DFT results

r²SCAN+rVV10 predicts that the (100) surface of Ca5Au2 (C2/c) has a specific surface energy of 0.66 J/m^2.
r²SCAN+rVV10 gives the (10-2) surface of Ta3Ni7 (P-1) (no spin) a specific surface energy of 3.22 J/m^2.
r²SCAN predicts that the (0001) hexagonal Mg₈N₆Zn surface (No. 193) (remark: may be polar) has a specific surface energy of 1.59 J/m^2.
r²SCAN+rVV10 gives the (102) surface of CuPN2 (I-42d) a specific surface energy of 1.93 J/m^2.
r²SCAN gives the (101̄2) hexagonal AlGe surface (No. 194) a specific surface energy of 0.14 J/m^2.
r²SCAN predicts that the (411) cubic Cu₃O₁₂Ru₄ surface (No. 204) has a specific surface energy of 1.59 J/m^2.
r²SCAN+rVV10 predicts that the (101) monoclinic BiInO₂ surface (No. 11) (remark: perhaps lowered by a distortion) has a specific surface energy of 0.76 J/m^2.
r²SCAN gives the (130) orthorhombic Ca₃In₂O₆ surface (No. 55) (remark: may be polar) a specific surface energy of 1.35 J/m^2.
r²SCAN+rVV10 predicts that the (101) monoclinic C₂KNdO₆ surface (No. 7) has a specific surface energy of 0.57 J/m^2.
r²SCAN predicts that the (101) surface of Cu2GaAlS4 (I-4) has a specific surface energy of 0.57 J/m^2.
r²SCAN gives the (130) tetragonal Te₄TlY₅ surface (No. 87) a specific surface energy of 0.52 J/m^2.
r²SCAN predicts that the (112̄3) alpha-zirconium surface (No. 194) has a specific surface energy of 1.93 J/m^2. Measurements on Zr (α (hcp), P63/mmc) find a mean surface energy of 1.9 J/m².
r²SCAN predicts that the (310) monoclinic Al₂PdSr₂ surface (No. 15) has a specific surface energy of 0.76 J/m^2.
r²SCAN+rVV10 gives the (202̄1) trigonal Cu₂NaTe₂ surface (No. 164) a specific surface energy of 0.40 J/m^2.
r²SCAN gives the (102) orthorhombic La₃RhSn surface (No. 62) a specific surface energy of 0.87 J/m^2.
r²SCAN+rVV10 predicts that the (021) surface of MgSn2As2 (Cmc21) (remark: may be polar) has a specific surface energy of 0.56 J/m^2.
r²SCAN predicts that the (132̄) monoclinic Al₄Mo₃Si₂ surface (No. 5) has a specific surface energy of 2.06 J/m^2.
r²SCAN predicts that the (110) tetragonal Al₂CoMn surface (No. 123) has a specific surface energy of 1.98 J/m^2.
r²SCAN predicts that the (010) orthorhombic ordered Sc₀.₅Al₀.₅N surface (No. 26) has a specific surface energy of 1.84 J/m^2.
r²SCAN+rVV10 gives the (001) surface of TlLa4Te3 (I4/mmm) a specific surface energy of 0.67 J/m^2.
r²SCAN predicts that the (011) triclinic InMoO₃ surface (No. 2) has a specific surface energy of 0.18 J/m^2.
r²SCAN predicts that the (101̄0) hexagonal HoMn₂ surface (No. 194) has a specific surface energy of 1.32 J/m^2.
r²SCAN predicts that the (131) orthorhombic AlCu₃Zn₂ surface (No. 65) has a specific surface energy of 1.28 J/m^2.
r²SCAN+rVV10 gives the (111) surface of MoF6 (Pnma) a specific surface energy of 0.13 J/m^2.